DFT results

Q: What does r2SCAN+rVV10 give for RbK3S2 (space group P-4m2, tetragonal)?
A: The energy above hull is 17 meV/atom, the cohesive energy is 2.88 eV/atom and the density is 2.14 g/cm³.

Task: estimate the r2SCAN+rVV10 result for Rb3TaS4 (space group Pnma, orthorhombic).
Answer: cohesive energy with spin-orbit coupling 4.32 eV/atom